First-principles data

HSE06 gives ordered Mg0.75Zn0.25O [R-3m, rhombohedral] a computed VBM–CBM gap of 5.19 eV.
HSE06 gives Cs2SnO3 [Cmcm] a computed VBM–CBM gap of 4.19 eV.